AgScI4 in P2/m / r2SCAN+rVV10 / electron effective mass 1.30 electron masses
cubic Ni9S8 in Fm-3m, No. 225 / DFT-r2SCAN / mean Bader charge (Ni) 0.54 e / mean Bader charge (S) -0.61 e
rhombohedral Hf2SnC in R-3m, No. 166 / DFT-r2SCAN / electrons per atom (filled shells, Hf 5d) 3.0 / electrons per atom (filled shells, Sn 5s) 1.4 / band centre from the Fermi level (filled shells, Sn 5s) -7.96 eV / electrons per atom (filled shells, Sn 5p) 2.8 / band centre from the Fermi level (filled shells, Sn 5p) -3.42 eV / electrons per atom (filled shells, C 2p) 3.3
Hf3Pd12Au in P4/mmm / DFT-r2SCAN / mean Bader charge (Hf) 1.85 e / mean Bader charge (Pd) -0.44 e / mean Bader charge (Au) -0.23 e
Lu2MgS4 in Fd-3m / r2SCAN shifted to the HSE06 gap / onset of direct absorption at 10 per μm 4.10 eV / direct absorption at 589 nm 0.00 per μm / efficiency of an ideal solar cell 0.5 μm thick by direct absorption 0.9 %
orthorhombic PdBiSb in Pmn21, No. 31 / DFT-HSE06 / calculated band gap 0.00 eV
orthorhombic MgCdPu2O8 in Cmmm, No. 65 / r2SCAN+U / mean Bader basin volume (Mg) 5.0 Å³ / mean Bader basin volume (Cd) 13.8 Å³ / mean Bader basin volume (Pu) 14.2 Å³ / mean Bader basin volume (O) 13.7 Å³
Li8AmO6 in R-3 / DFT-r2SCAN / mean Bader basin volume (Li) 3.0 Å³ / mean Bader basin volume (Am) 15.7 Å³ / mean Bader basin volume (O) 17.2 Å³
tetragonal Ca2Au4Zn3In in P-4m2, No. 115 / DFT-r2SCAN / width of hyperbolic range 0.00 eV / mean interband ε2 from 800 to 2500 nm 50
Rb2CuICl3 in Aea2 / r2SCAN+rVV10 / electron mass (along b) 3.2 m_e / electron mass (along a) 3.2 m_e
trigonal PuMg2CrH8 in P-3m1, No. 164 / DFT-r2SCAN / magnetisation 0.43 T / spin polarisation at Fermi level 100 %
orthorhombic Sr3Fe2O5 in Cmmm, No. 65 / r2SCAN+U / gap slope with pressure -8.9 meV/GPa / calculated gap slope with log volume 0.74 eV / calculated least direct gap slope with log volume 0.57 eV / log moment slope with log volume 0.06 / hydrostatic bulk modulus 82.8 GPa
orthorhombic TiCoNiRh in Pmmm, No. 47 / DFT-r2SCAN / quadrupole coupling size (Co) 24.0 MHz / highest NQR line (Co) 5.13 MHz / field gradient Vzz (Ni) -1.90 ×10²¹ V/m² / field gradient's asymmetry (Ni) 0.65 / quadrupole coupling size (Ni) 7.44 MHz / highest NQR line (Ni) 3.98 MHz
KGaCl4 in Pnna / r2SCAN+rVV10 / gap slope with pressure 32.3 meV/GPa / calculated gap slope with log volume -0.45 eV / calculated least direct gap slope with log volume -0.45 eV / hydrostatic bulk modulus 14.0 GPa
C4H2O3 in P212121 / r2SCAN+rVV10 shifted to the HSE06 gap / refractive index at long wavelengths 1.67 / electronic permittivity 2.80 / refractive index at 589 nm 1.71 / birefringence at long wavelengths 0.313 / birefringence at 589 nm 0.349 / Abbe number 27
Li2PbSiSe3S in Cm / DFT-r2SCAN / electron density of states mass 1.1 m_e / effective density of conduction states at 300 K 3e+19 per cm³ / distance to the next conduction band 0.53 eV / hole mass 0.74 m_e / hole density of states mass 1.9 m_e / effective density of valence states at 300 K 6.6e+19 per cm³
HoCuGe in P63mc / DFT-r2SCAN / electrons per atom (filled shells, Ge 4p) 3.4 / band centre from the Fermi level (filled shells, Ge 4p) -2.99 eV
orthorhombic Ca6Si2Sb in Immm, No. 71 / DFT-r2SCAN / absorption of a small sphere in water (400 to 700 nm) 14 μm²/μm³ / absorption of a small sphere in water (700 to 1350 nm) 4.6 μm²/μm³
Mg14NiSn in Amm2 / DFT-r2SCAN / reflectance (450 nm) 85 % / reflectance (550 nm) 84 % / reflectance (633 nm) 83 % / reflectance (650 nm) 83 %
triclinic SnSO4 in P-1, No. 2 / r2SCAN+rVV10 shifted to the HSE06 gap / refractive index at long wavelengths 1.85 / electronic permittivity 3.44 / refractive index at 589 nm 1.89 / birefringence at long wavelengths 0.053 / birefringence at 589 nm 0.061 / Abbe number 32
Ce4Pa3UN8 in R-3m / DFT-r2SCAN / electrons per atom (filled shells, Ce 5d) 1.8 / band centre from the Fermi level (filled shells, Ce 5d) -2.44 eV / electrons per atom (filled shells, Ce 4f) 1.1 / band centre from the Fermi level (filled shells, Ce 4f) -0.72 eV / electrons per atom (filled shells, Pa 6d) 2.0 / band centre from the Fermi level (filled shells, Pa 6d) -3.58 eV
hexagonal Cs3B6H12S4Br in P63mc, No. 186 / r2SCAN shifted to the HSE06 gap / refractive index at long wavelengths 1.77 / electronic permittivity 3.14 / refractive index at 589 nm 1.80 / birefringence at long wavelengths 0.007 / birefringence at 589 nm 0.008 / Abbe number 38
rhombohedral Hf2V3Rh in R-3m, No. 166 / DFT-r2SCAN / colour CIELAB (L*) 84 / colour CIELAB (a*) -1 / colour CIELAB (b*) 7 / colour CIELAB (C*) 7
TiTaCrCo in F-43m / DFT-r2SCAN / absorption of a small sphere in water (400 to 700 nm) 9.3 μm²/μm³ / absorption of a small sphere in water (700 to 1350 nm) 3.6 μm²/μm³
tetragonal CaFeCoGe2 in I-4m2, No. 119 / DFT-r2SCAN / mean Bader basin volume (Ca) 13.2 Å³ / mean Bader basin volume (Fe) 13.9 Å³ / mean Bader basin volume (Co) 14.7 Å³ / mean Bader basin volume (Ge) 21.0 Å³
tetragonal Ag5Ga3 in P-4m2, No. 115 / DFT-r2SCAN / nearest neighbours (Ag–Ag) 2.84 Å / nearest neighbours (Ag–Ga) 2.84 Å
trigonal (NH4)2CrF5·6H2O in P-3c1, No. 165 / r2SCAN+U+rVV10 / Curie Weiss temperature -0.15 K
monoclinic Ca2Rh2Bi in C2/c, No. 15 / DFT-r2SCAN / states at the Fermi level 0.31 per eV per atom
triclinic C26H24Cd2N6O14 in P-1, No. 2 / DFT-HSE06 / calculated band gap 3.13 eV
rhombohedral CoZr3S6 in R-3, No. 148 / DFT-r2SCAN / log moment slope with log volume 0.52 / hydrostatic bulk modulus 66.3 GPa
monoclinic La4IrPtAu2 in P2/m, No. 10 / DFT-r2SCAN / wavelength (dip in reflectance) 480 nm / reflectance (dip in reflectance) 25 %
hexagonal CsCr3F9 in P6/mmm, No. 191 / r2SCAN+U / reflectance (450 nm) 4 % / reflectance (550 nm) 16 % / reflectance (633 nm) 30 % / reflectance (650 nm) 30 %